Calculated properties

Task: estimate the r2SCAN with HSE06 band edges result for the point defect Pt_Zn in MgZn3Se4 (P-43m, No. 215) (ordered phase of the alloy) (remark: a charge may not be stable).
Answer: lowest stable charge -2 e

Q: What does transition-state theory on r2SCAN+rVV10 give for the reaction Ge-Se + NH3 → Ge-NH2 + H-Se of one molecule with one Ge-Se bond in amorphous phase of GeSe (single typical site: bond length 2.4 Å, Ge under attack with 4 Se neighbors, departing Se with 2 Ge neighbors and a bond angle of 98°) (remark: not checked against measurements; a learned potential made the glass; other bonds change too; may be several orders of magnitude too high; a higher saddle may lie on the way; no tunnelling or back reaction)?
A: The log10 of the rate per bond in s⁻¹ (in equilibrium with the gas at 1 bar, 25 °C) is -21.4.

Task: estimate the PBE0-D3(BJ) on r2SCAN+rVV10 geometries result for the reaction Ta-O + HCl → Ta-Cl + H-O of one molecule with one Ta-O bond in amorphous phase of Ta2O5 (for one 1.89 Å Ta–O bond chosen for its low-energy transition state, attacked Ta coordinated by 5 O, leaving O by 2 Ta, Ta–O–Ta angle 160°) (remark: not checked against measurements; a learned potential made the glass; the search is unsure in glasses with a metal).
Answer: energy of the molecule beside the bond before it reacts (relative to the free gas and the empty glass) 0.14 eV

Q: What does HSE06 on r2SCAN geometries give for a Ga atom (bonded to 4 O; 3.55 Å from the defect) at an O vacancy holding one H (charge +1; as H on metal; the missing O was bonded to 2 Ga and 1 Zn; nearest metals Ga at 1.7 Å, Zn at 2.0 Å, Ga at 2.5 Å, Zn at 2.9 Å and Ga at 3.1 Å) in amorphous GaZnO_x (Ga/Zn = 2/1) (remark: such values missed their lab check; a learned potential made the glass; includes a lasting rearrangement of the glass)?
A: The quadrupole coupling C_Q of ⁷¹Ga is 11.2 MHz.

Task: estimate the LAK on r2SCAN geometries result for tantalum-doped anatase TiO2 (I41/amd), 1.56% Ti-site substitution, 4.6×10²⁰ cm⁻³ (neutral dopants arranged periodically, fixed undoped r2SCAN cell, without spin-orbit interaction) (remark: the same calculation in HSE06 missed its lab check).
Answer: computed change in the band gap (undoped host with as many electrons in jellium) 0.021 eV, optical effective mass (undoped host with as many electrons in jellium) 0.802 m_e and unscreened plasma energy (undoped host with as many electrons in jellium) 0.886 eV

Task: estimate the harmonic transition-state theory on RPBE//rev-vdW-DF2 result for the reaction acac* → CH3C(O)CC(CH3)O* + H* on Co/Si-terminated CoSi2(110) (acac: acetylacetonate) (remark: the surface itself rearranges).
Answer: log10 of the backward rate constant in s⁻¹ (300 °C, per site at unit coverages) 9.1

Task: estimate the ωB97X-D3(BJ) result for an intermediate of the gas-phase reaction Ru(cyclo[CHCHCHCHN])(EtCp) + Si(OH)3(Si(OH)3) → Ru(cyclo[CHCHCHCHN])(Si(OH)3) + Si(OH)3(cyclo[C(CH2CH3)CHCHCHCH]) (singlet, whose only reacting bonds are the old Ru-C and the new Ru-Si; second reactant: a molecular model of an oxygen vacancy, which is an Si-Si bond; surface modeled: silica).
Answer: Ru-C distance (bond that the reaction breaks) 2.19 Å, Ru-C Mayer bond order (bond that the reaction breaks) 2.33, Si-Si distance (bond that the reaction breaks) 2.96 Å, Si-Si Mayer bond order (bond that the reaction breaks) 0.10, Ru-Si distance (bond that the reaction forms) 2.34 Å and Ru-Si Mayer bond order (bond that the reaction forms) 0.86

Task: estimate the DFT-HSE06 result for the V_N–S_N complex in wurtzite gallium nitride (most stable configuration of each charge state) (remark: not checked against measurements).
Answer: change in formation energy at a hydrostatic volume change of -1.5% (charge 0) 206 meV, change in formation energy at a hydrostatic volume change of +1.5% (charge 0) -211 meV, change in formation energy at -2% biaxial strain in the (001) plane (charge 0) 184 meV, change in formation energy at +2% biaxial strain in the (001) plane (charge 0) -334 meV, change in formation energy at -1% strain under uniaxial stress along [100] in the most favourable orientation (charge 0) -53 meV and change in formation energy at +1% strain under uniaxial stress along [100] in the most favourable orientation (charge 0) -98 meV

Task: estimate the DFT-r2SCAN result for the O_i–Al_La complex in A-type lanthanum oxide (in the q = -2 charge state) (remark: such values missed their lab check, which had only other elements).
Answer: initial-state La 3d binding-energy shift from the perfect crystal (one atom 1.9 Å from the defect's centre) -0.14 eV, initial-state La 3d binding-energy shift from the perfect crystal (mean over 2 atoms 2.4 Å from the defect's centre) 0.04 eV, initial-state La 3d binding-energy shift from the perfect crystal (mean over 2 atoms 4.4 Å from the defect's centre) 0.02 eV, initial-state La 3d binding-energy shift from the perfect crystal (mean over 2 atoms 4.5 Å from the defect's centre) -0.36 eV, initial-state La 3d binding-energy shift from the perfect crystal (one atom 4.7 Å from the defect's centre) 0.06 eV and initial-state La 3d binding-energy shift from the perfect crystal (mean over 2 atoms 6.3 Å from the defect's centre) -0.30 eV

Task: estimate the r2SCAN+rVV10 result for single Ca atom on freestanding monolayer 1H-MoSe2 with one Mo and three adjacent Se atoms removed from the upper face (remark: not checked against measurements; the saddle is unconfirmed; leaving the opening costs more).
Answer: barrier to pass through the sheet from where it lands (from above) 0.89 eV and barrier to pass through the sheet from where it lands (from below) 0.72 eV

Q: What does PBEsol ΔSCF on r2SCAN geometries give for the V_O–Y_Zr complex in monoclinic zirconia (P21/c, No. 14) (charge +1, on the O site with 3 Zr at 2.05 to 2.16 Å, atom: O with 2 Zr at 2.00 to 2.11 Å and 1 Y at 2.24 Å, 2.2 Å from the defect) (remark: such values missed their lab check)?
A: The core-level O 1s binding-energy shift (relative to the same site in the perfect crystal) is 0.18 eV and the core-level O 1s binding-energy shift (relative to the mean over O's sites in the perfect crystal) is -0.04 eV.

Q: What does DFT-r2SCAN give for MoSi2 (C11b), (114)[1-10] symmetric tilt GB, Mn on Mo site (Mo substitutional site, 2.1 Å off the boundary plane, 1 solute/0.81 nm²) (remark: not checked against measurements)?
A: The segregation energy from a substitutional site in bulk MoSi2 (negative if bound) is -0.56 eV.

Task: estimate the LC-ωPBE-D3(BJ)/SMD//B3LYP-D4 result for the aqueous cleavage of the Ta-O bond of TaO(OH)2-OTaO(OH)2 (a cluster model of Ta2O5) by HF (2 further explicit waters, etchant at 1 mol/L, a path on which the metal first binds the new group) (remark: this method missed its lab check; includes the metal's uptake of water; the metal may hold too few waters; forms with a further bridge, which can be much lower, were left out).
Answer: Gibbs energy of the reactant complex relative to the separated reactants (25 °C) -37.0 kJ/mol, Gibbs energy of the intermediate relative to the separated reactants (with the bond whole and a new group other than water on the metal, 25 °C) -97.3 kJ/mol and Gibbs energy of the product complex relative to the separated reactants (25 °C) -53.9 kJ/mol

Q: What does DFT-HSE06 give for the Zr_Al–Ge_Al complex in wurtzite aluminum nitride (charge -1, spin 1/2, about Cs symmetry, nucleus: Al with 4 N at 1.85 to 1.90 Å, 3.34 Å from the atom with the most spin, mean of 2 alike) (remark: the isotropic part lacks core polarization)?
A: The isotropic ²⁷Al hyperfine coupling a is 22.0 MHz and the axial ²⁷Al hyperfine coupling b (A∥ = a + 2b) is 1.36 MHz.

Q: What does transition-state theory on ωB97M-V//r2SCAN+rVV10 give for the reaction O-Mn(C5H5)* + N2H4 → O-Mn(NHNH2)* + CpH (co-reactant's ligand exchange; following O-H* + MnCp2 → O-Mn(C5H5)* + CpH; the grafted Mn is bonded to one O and one OH of the surface) on α-cristobalite SiO2(101) with 4.9 single silanols per nm² (1.63 nm² cell) (remark: r2SCAN+rVV10 missed its lab check on barriers; the products lie above the transition state; the reference surface isn't in its lowest form)?
A: The log10 of the rate of crossing the barrier in s⁻¹ (from the gas at 1 Torr, per free site, 200 °C) is -1.7, the log10 of the rate of crossing the barrier in s⁻¹ (from the gas at 1 Torr, per free site, 300 °C) is -1.3, the log10 of the rate of crossing the barrier in s⁻¹ (from the gas at 1 Torr, per free site, 400 °C) is -1.0, the log10 of the rate constant of crossing the barrier in s⁻¹ (from the adsorbed state, 100 °C) is -4.1, the log10 of the rate constant of crossing the barrier in s⁻¹ (from the adsorbed state, 200 °C) is -0.6 and the log10 of the rate constant of crossing the barrier in s⁻¹ (from the adsorbed state, 300 °C) is 1.6.

Q: What does r2SCAN+rVV10 on rev-vdW-DF2 geometries give for an ordered monolayer of the carboxylic acid C19H38O2 (R-COOH → RCOO* + H*, R = octadecyl, H* on a surface anion) on uncovered β-Ga2O3 (010) surface (2.91 × 10¹⁴ molecules/cm², 2 per cell) (remark: this kind of calculation missed its lab check; such changes were mostly too negative)?
A: The change in work function on coating (the step in the vacuum level, with no band bending) is -1.52 eV.

Task: estimate the harmonic transition-state theory on r2SCAN+rVV10//rev-vdW-DF2 result for HCOOH* dissociation to HCOO* and H* on Ir(211) with 1.6 preadsorbed methylcyclopentadienyl groups per nm² (in-plane cell area 1.82 nm²) (remark: the same calculation in rev-vdW-DF2 missed its lab check on clean surfaces' barriers; any barrier to entering the layer is left out).
Answer: log10 of the reaction probability per collision from the gas (300 °C, if the layer doesn't block it) 0.0

Q: What does LAK on r2SCAN geometries give for a Zn atom (bonded to 4 O; 3.47 Å from the defect) at an O vacancy holding one H (charge +1; as H on metal; the missing O was bonded to 4 Zn; nearest metals Zn at 1.9 Å, Zn at 1.9 Å, Zn at 2.0 Å, Zn at 2.5 Å and Zn at 3.5 Å) in amorphous In-Zn oxide (In:Zn = 1:2) (remark: such values missed their lab check; a learned potential made the glass)?
A: The quadrupole coupling C_Q of ⁶⁷Zn is -22.7 MHz.

Task: estimate the DFT-HSE06 result for an interstitial C atom near the interface of a Si4O5N2 layer on Si(001) (0.7 Å into the Si from interface 2, bonded to 1 H + 3 Si at charge +2, bonded to 3 Si at charge -2) (remark: one site in one model; includes a wider rearrangement of the stack; its rebonding leaves an atom further out short of a bond; the defect moves or rebonds away from this site; this method missed its lab check).
Answer: effective correlation energy U (charge 0) 0.98 eV

Q: What does LAK ΔSCF on r2SCAN geometries give for an In atom (neighbours O at 2.07, 2.11, 2.19 and 2.26 Å; H at 1.80 and 2.44 Å; nearest metal Zn at 3.07 Å; 1.8 Å from the defect) at an O vacancy holding two H (charge 0; as two H on metals; the missing O was bonded to 1 In, 1 Ga and 2 Zn; nearest metals In at 2.1 Å, Zn at 2.1 Å, Zn at 2.1 Å, Ga at 2.5 Å and Zn at 3.4 Å) in amorphous multicomponent oxide with In, Ga and Zn cations in a mole ratio of 1:1:2 (remark: not checked against measurements; a learned potential made the glass)?
A: The core-level In 3d binding-energy shift (relative to its element's mean in the defect-free film) is 0.14 eV.

Task: estimate the r2SCAN on r2SCAN+rVV10 geometries result for an S atom (bonded to H and C, and to Ta of the surface) of intact adsorbed MeSH on bare cubic TaN(100), distorted (coverage 0.65 per nm²) (remark: the thin slab distorts; the surface is metastable, as it has a lower form).
Answer: Bader charge of S (ground state) -0.05 e, Bader charge of S (with the core hole, counting its charge) -0.21 e and adsorbate's gain of Bader electrons with the core hole (which overstates the charge transfer) 0.88

Q: What does DFT-PBEsol give for diffusion of the pair of substitutional Co and a vacancy on Si sites in bulk C54 TiSi2 (remark: not checked against measurements)?
A: The migration barrier is 0.78 eV.

Q: What does ωB97X-D3(BJ) give for the gas-phase reaction RuH2F3 + H2 → RuH3F2 + HF (remark: a species has a lower, rearranged form; a species is a high-lying doublet, not what would really form)?
A: The Ru-F distance (reacting bond in the first reactant) is 1.80 Å, the Ru-F Mayer bond order (reacting bond in the first reactant) is 0.85 and the Hirshfeld charge on the Ru in the first reactant is 0.71 e.

Task: estimate the optB88-vdW on rev-vdW-DF2 geometries result for an ordered monolayer of the phosphonic acid C6H2F5O3P (R-PO(OH)2 → RPO3H* + ½ H2, R = pentafluorophenyl) on bare Ag(111) substrate (2.78 × 10¹⁴ molecules/cm², 1 per cell) (remark: this kind of calculation missed its lab check; such changes were mostly too negative; noisy by about 0.05 eV).
Answer: change in work function on coating 0.76 eV